{"formula": "the reaction HCHO* → HCO* + H* on Mo(110)", "xc": "rev-vdW-DF2", "remark": "not checked against measurements", "reaction energy relative to isolated adsorbed species, without coadsorbate interactions [eV]": -0.46}
{"formula": "4H-silicon carbide", "case": "complex formed by the H interstitial and the H interstitial, lowest-energy configuration for each charge state", "xc": "r²SCAN", "remark": "the pair may not be bound; not checked against measurements", "lowest principal value of the defect elastic dipole, q = -2, Fermi energy at the valence-band maximum (expansion positive) [eV]": 3.4, "intermediate principal value of the elastic dipole tensor (positive = expansive) for charge state -2, Fermi level at the VBM [eV]": 4.4, "highest principal component of the elastic dipole tensor, P_max (charge state -2, Fermi level at the valence band maximum, positive for expansion of the host) [eV]": 15.8}
{"formula": "missing O atom at the 180° domain boundary on (100) in tetragonal BaTiO3", "case": "under SrTiO3 epitaxial constraint on a and b, charge state +2, defect at (0.5, 0, 0.5) in paraelectric-cell coordinates, wall area per defect 65 Å², wall advancing as a flat plane", "xc": "LDA on r2SCAN+rVV10 geometries", "remark": "not checked against measurements; uncorrected for its images' field, which can attract the wall; may not be converged with the cell's length", "activation energy of the single wall step that crosses the defect, taken in the easier direction [eV]": 0.351, "migration barrier for the domain-wall step through the defect, harder direction [eV]": 0.351, "Ea for domain-wall motion past the defect (overall, easy direction) [eV]": 0.355, "ΔE_barrier for the DW to pass the defect, overall, harder direction [eV]": 0.356}
{"formula": "the reaction SiCl3OC(CH3)(CHC(CH3)(O))* → acac* + SiCl3* on Si-terminated IrSi(011) (axes b < a < c)", "case": "acac: acetylacetonate", "xc": "harmonic transition-state theory on optB88-vdW//rev-vdW-DF2", "remark": "the same calculation in rev-vdW-DF2 missed its lab check on barriers", "log10 of the reverse reaction rate per site in s⁻¹ at unit coverages and 300 °C": -5.5, "log10 of the reactive sticking coefficient at 300 °C": -1.0}
{"formula": "unsupported 6-cation-layer slab model of the rutile (P42/mnm) TiO2 (101) surface", "case": "bare slab subjected to a biaxial strain of +2%", "xc": "one-shot HSE06 on r2SCAN+rVV10 orbitals and geometries", "remark": "not checked against measurements; one-shot gaps come out too wide in this compound; the k-mesh can miss a band edge", "electron affinity averaged over both surfaces [eV]": 3.56, "calculated band gap (counting any surface states) [eV]": 4.0}
{"formula": "monoclinic hafnia", "case": "complex formed by the H interstitial and Sc at the Hf position, total magnetic moment 1 μB for q = +1 and 0 μB for q = 0", "xc": "HSE06 + one-dimensional multiphonon theory", "remark": "the host also self-traps holes; from an extrapolated curve; near or past the s-wave limit, so it only shows fast capture; such values missed their lab check badly, and real capture can be far faster", "hole-capture cross section of the 0 charge state at 300 K, direct multiphonon process [cm²]": 1.2e-15, "hole-capture cross section of the 0 charge state at 150 K, direct multiphonon process [cm²]": 2.3e-16, "hole-capture cross section of the 0 charge state at 450 K, direct multiphonon process [cm²]": 2.6e-15, "direct multiphonon hole capture coefficient at 300 K for the defect in charge state 0 [cm³/s]": 7.9e-09, "activation energy of the hole capture cross section near 300 K for charge state 0 [eV]": 0.06}
{"formula": "AlSb (aluminum antimonide)", "sg": "F-43m", "case": "P interstitial, each chemical potential set to the energy per atom of the pure element", "xc": "r2SCAN+rVV10 with HSE06 band edges", "remark": "a lower state may be missing; not checked against measurements", "defect formation energy E^f for a mid-gap Fermi level [eV]": 2.39, "favoured charge state with the Fermi energy at the middle of the band gap [e]": -1}
{"formula": "gas-phase ion-pair formation e⁻ + SiMe2(tBu) → SiMe(tBu)⁺ + CH3⁻ + e⁻", "xc": "ωB97M-V//ωB97X-D3(BJ)", "remark": "not checked against measurements", "thermochemical threshold Eth(0 K) [eV]": 9.99}
{"formula": "hydroxylated α-cristobalite SiO2(101) (single silanols, 4.9 OH/nm²)", "case": "Ga atom (in Cl3GaHHfO2; bonded to 2 O, and to 2 O of the surface) of the adsorbed product of the step Ga-O-H* + HfCl4 → Ga-O-HfCl3* + HCl (earlier: GaMe3 binds at O-H and loses Me as CH4, then H2O replaces the grafted group's Me with OH, releasing CH4 (twice)), adsorbate coverage of 0.61 per nm²", "xc": "HSE06 ΔSCF on r2SCAN+rVV10 geometries", "remark": "not checked against measurements; the product may have lower forms", "ΔBE(Ga 2p3/2) relative to Ga bonded to 3 C in GaMe3(g) [eV]": 0.95}
{"formula": "amorphous form of InGaZnO4", "case": "In atom (neighbours O at 2.12, 2.19, 2.19, 2.21 and 2.28 Å; H at 1.79 Å; nearest metal Ga at 2.96 Å; 1.79 Å from the defect) at interstitial H (charge -1; as H on metal; nearest metals In at 1.8 Å, In at 1.8 Å, Ga at 2.7 Å, Ga at 3.1 Å and In at 3.2 Å)", "xc": "r2SCAN ΔSCF", "remark": "not checked against measurements; a learned potential made the glass; usually not the lowest form at this charge; without the cell's charged background, about 0.2 eV higher per unit of positive charge", "indium 3d core-level binding energy minus its mean value in the film without defects [eV]": -0.33}
{"formula": "reaction of gaseous TiBr4 with 4 SiH3N(CH3)2(g) to give solid TiSi2, 4 CH3NCH2(g), 2 SiBr2(g) and 8 H2(g)", "xc": "RPBE//rev-vdW-DF2", "remark": "this method missed its lab check, putting depositions too far uphill", "reaction energy (electronic) [eV]": 7.68, "Gibbs free energy change at 200 °C for gaseous reactants and products each at 1 bar [eV]": 1.20, "Gibbs free energy change at 300 °C for gaseous reactants and products each at 1 bar [eV]": 0.07, "Gibbs free energy change at 400 °C for gaseous reactants and products each at 1 bar [eV]": -1.08}
{"formula": "single Mg-for-Ir substitution 4.4 Å under the mixed Al–Ir termination of IrAl(110)", "xc": "r2SCAN+rVV10 on rescaled rev-vdW-DF2 geometries", "remark": "the same calculation in rev-vdW-DF2 missed its lab check on pure metals", "substitution energy E_sub (Mg on the Ir site, elemental solid reference states) [eV]": 2.04}
{"formula": "α-quartz germania", "case": "H interstitial, charge 0, spin 1/2, about C1 symmetry, nucleus: Ge with 4 O at 1.73 to 1.75 Å, 3.21 Å from the atom with the most spin", "xc": "HSE", "remark": "this charge is never the stable one", "e²qQ/h of ⁷³Ge [MHz]": 14.5, "EFG asymmetry parameter η": 0.54, "local spin population from Voronoi analysis [electrons]": 0.017, "Ns↑ − Ns↓ in the atom's PAW sphere [electrons]": 0.011, "p-projected spin magnetization within the atom's PAW sphere [electrons]": 0.008, "d-projected spin magnetization within the atom's PAW sphere [electrons]": 0.001}
{"formula": "added K atom in a-SiN:H (H content 20 at.%)", "case": "q = 0, cell-to-cell mean", "xc": "r²SCAN", "remark": "the glass is a bond-switching model; charge or spin leaves the guest in some cells", "QTAIM charge of K at the transition state of migration [e]": 0.80, "saddle-point net spin moment for migration [μ_B]": 1, "closest-atom distance from K in the transition-state configuration for migration [angstrom]": 2.24, "transition-state strain energy of the glass matrix for migration [eV]": 2.86}
{"formula": "Zn→Al substitution (Zn in place of Al) at the Σ3 (112)[1-10] symmetric tilt GB in CsCl-structure RuAl", "case": "Γ = 1/0.87 atoms/nm²", "xc": "r²SCAN", "remark": "not checked against measurements; the host has moments that may be an artifact", "energy of the solute at its most stable segregation site minus that on a substitutional site in bulk RuAl [eV]": -0.29}
{"formula": "wurtzite cadmium sulphide", "sg": "P63mc", "case": "Ni at the Cd position", "xc": "r2SCAN+rVV10", "Bader charge on Ni for defect charge state q = +1 [e]": 0.91, "Bader charge on Ni for defect charge state q = 0 [e]": 0.89, "Bader charge on Ni for defect charge state q = -1 [e]": 0.61}
{"formula": "H_i defect in amorphous In-Zn oxide, cation ratio In:Zn = 1:1", "case": "simulation cell of 162 atoms, sample ID 5", "xc": "HSE", "remark": "a learned potential made the glass; not checked against measurements; the RPA puts such levels lower in energy", "Ec − E(+1/-1) between the ground-state sites of the two charge states (q = -1: hydride only) [eV]": -1.11, "defect level +1/-1 below EC (positive = below the CBM), with each charge state at its minimum-energy site [eV]": -0.91}
{"formula": "gas-phase reaction HfCl3(NEtMe) → HfHCl3 + MeN=CHMe", "xc": "transition-state theory on PBE0-D3(BJ)", "remark": "not checked against measurements; the saddle lies below the separated products", "log10 of the high-pressure-limit unimolecular rate constant k∞ in s⁻¹ at 200 °C": -7.1, "log10 of the high-pressure-limit unimolecular rate constant k∞ in s⁻¹ at 300 °C": -3.5, "log10 of the high-pressure-limit unimolecular rate constant k∞ in s⁻¹ at 400 °C": -1.0}
{"formula": "Ce-doped polar orthorhombic ZrO2 (Pca2₁) with Ce on 6.25% of cation sites", "case": "(001) thin film, in-plane biaxial strain -1%, one Zr30Ce2O64 quasirandom supercell, homogeneous ferroelectric switching along the Pbcm path in which O²⁻ penetrates the cation planes", "xc": "LDA", "remark": "not checked against measurements", "polarisation switching barrier [meV per formula unit]": 128.0, "energy difference between the reversed and initial states at fixed dopant positions [meV per formula unit]": -0.2, "spontaneous polarisation along c, taken as half the switched charge [μC/cm²]": 68.5}
{"formula": "AlBr3* → AlBr2* + Br* on the Al-terminated Al3Ta(110) surface", "xc": "rev-vdW-DF2", "remark": "this method puts whole depositions too far uphill", "reaction energy relative to isolated adsorbed species, without coadsorbate interactions [eV]": 0.33}
{"formula": "polar orthorhombic (Pca21) Hf0.5Zr0.5O2 with Be on 3.12% of the cation sites and compensating vacancies on 1.56% of the O sites", "case": "(111) film at 0% biaxial strain, one quasi-random Zr16Hf15BeO63 cell", "xc": "r2SCAN+rVV10", "effective CN of O": 3.2, "average bond length of O [angstrom]": 2.106}
{"formula": "gas-phase reaction MoO2Br2 + SiH3OH → MoO2(OSiH3)Br + HBr", "case": "second reactant: a molecular model of a lone silanol, in its smallest model; surface modeled: silica", "xc": "PW6B95-D3(BJ)//ωB97X-D3(BJ)", "remark": "not checked against measurements", "enthalpy of the singlet transition state relative to the separated reactants at 298 K [kJ/mol]": 40.3}
{"formula": "an isolated pair of neutral Ne and Kr atoms", "case": "lowest electronic state found, relative to the separate atoms", "xc": "scalar-relativistic LDA", "remark": "the same calculation in r2SCAN missed its lab check on noble gases' repulsion below 80 eV", "interaction energy at a separation of 0.45 Å [eV]": 1003.9, "interaction energy at a separation of 0.5 Å [eV]": 750.7, "interaction energy at a separation of 0.6 Å [eV]": 441.4, "interaction energy at a separation of 0.7 Å [eV]": 261.4, "interaction energy at a separation of 0.8 Å [eV]": 156.5, "interaction energy at a separation of 0.9 Å [eV]": 96.98}
{"formula": "Mn(C5H5)(CO)3 in the solid state", "case": "molecular crystal in the P21/c structure, primitive cell of 4 formula units", "xc": "r2SCAN+rVV10//rev-vdW-DF2", "remark": "the same calculation in rev-vdW-DF2 missed its lab check on differences between like compounds", "electronic energy change on sublimation (no vibrational terms) [kJ/mol]": 90.1, "latent heat of sublimation at 298 K [kJ/mol]": 83.6}
{"formula": "gas-phase reaction Ti(CH3CH(CH3)O)4 → Ti(CH3CH(CH3)O)3(CH3) + CH3CHO", "xc": "transition-state theory on ωB97M(2)//PBE0-D3(BJ) with Lindemann falloff", "remark": "the same calculation in ωB97M-V missed its lab check on main-group rates", "base-10 logarithm of the reaction rate constant in s⁻¹ at 300 °C in N2 at 100 Pa": -8.0}
{"formula": "SiHI3* → SiI3* + H* on the Si-terminated Mo3Si(110) surface", "xc": "r2SCAN+rVV10//rev-vdW-DF2", "remark": "the same calculation in rev-vdW-DF2 missed its lab check; it probably has a faster way to split; only an estimate, as no saddle converged", "forward activation barrier from the adsorbed reactant [eV]": 1.09, "transition-state energy referenced to the vapour-phase reactant [eV]": -1.13}
{"formula": "gas-phase reaction RhCp(CO)(OH2) → RhCp(OH2) + CO", "xc": "r2SCAN-D4//PBE0-D3(BJ)", "remark": "not checked against measurements", "BDE at 298 K [kJ/mol]": 241.7}
{"formula": "Y3Os8B6", "sg": "Fmmm", "case": "r2SCAN structure, axes a < b < c", "xc": "r²SCAN", "G/A (ballistic) across (001) [×10¹⁵ S/m²]": 0.473, "G/A (ballistic) across (100) [×10¹⁵ S/m²]": 0.491, "G/A (ballistic) across (010) [×10¹⁵ S/m²]": 0.438, "G/A (ballistic) across (110) [×10¹⁵ S/m²]": 0.482, "G/A (ballistic) across (101) [×10¹⁵ S/m²]": 0.491, "G/A (ballistic) across (011) [×10¹⁵ S/m²]": 0.467}
{"formula": "surface ring cyclo[CH2CHCHCHCHCHCHCH] on Si-terminated PtSi(011) (in the setting with b < a < c)", "xc": "rev-vdW-DF2", "smallest bond length between C of the adsorbate and Si of the surface [angstrom]": 1.94, "smallest bond length between C of the adsorbate and Pt of the surface [angstrom]": 2.28, "longest C-C bond length in the adsorbate [angstrom]": 1.54}
{"formula": "isolated system of one neutral helium atom and one neutral osmium atom", "case": "lowest state found, a positive value means Os is the positive end of the dipole", "xc": "scalar-relativistic r2SCAN", "electric dipole moment at an internuclear distance of 0.1 Å [D]": 0.01, "electric dipole moment at an internuclear distance of 0.125 Å [D]": 0.02, "electric dipole moment at an internuclear distance of 0.15 Å [D]": 0.03, "electric dipole moment at an internuclear distance of 0.2 Å [D]": 0.08, "electric dipole moment at an internuclear distance of 0.25 Å [D]": 0.13, "electric dipole moment at an internuclear distance of 0.3 Å [D]": 0.21}
{"formula": "CH3Cl on the (110) surface of tungsten", "xc": "r2SCAN+rVV10//rev-vdW-DF2", "remark": "the same calculation in rev-vdW-DF2 missed its lab check on binding energies", "harmonic Gibbs free energy of adsorption at 10 Pa and 200 °C [eV]": 0.32, "harmonic Gibbs free energy of adsorption at 10 Pa and 300 °C [eV]": 0.53, "harmonic Gibbs free energy of adsorption at 10 Pa and 400 °C [eV]": 0.74}
{"formula": "bare (0001) face of ruthenium", "case": "reaction MoO2Cl2 → MoOCl2* + O* at a full inhibitor layer of pyridine (bound by pyridine → pyridine*; 2.5 per nm²), 1.57 nm² periodic slab, gas held at 10 Pa", "xc": "transition-state theory on optB88-vdW//r2SCAN+rVV10", "remark": "not checked against measurements; with estimated vibrations", "log10 of the rate constant from the adsorbed state in s⁻¹ at 400 °C": -1.7}